Computed values

| crystal | symmetry | functional | result |
|---|---|---|---|
| antimony monophosphide | C2, No. 5 | r²SCAN+rVV10 | electronic density of states N(EF) with SO coupling 0.21 per eV per atom |
| Ta4W2Al3C3 | C2/c | DFT (r2SCAN) | tungsten electric field gradient (Vzz) 1.12 ×10²¹ V/m²; EFG asymmetry (W) 0.31 |
| La2RhPt3As4 | P-4m2, No. 115 | DFT (r2SCAN) | lanthanum electric field gradient (Vzz) -1.09 ×10²¹ V/m²; EFG asymmetry (La) 0.10; magnitude of CQ(La) 5.41 MHz; frequency of the uppermost La NQR line 1.16 MHz; rhodium electric field gradient (Vzz) -2.04 ×10²¹ V/m²; EFG asymmetry (Rh) 0.00 |
| BaSnS2 | P2_1/c, No. 14 | r²SCAN+rVV10 | mean Bader effective charge QB of Ba 1.48 e; mean Bader effective charge QB of Sn 0.91 e; mean Bader effective charge QB of S -1.20 e |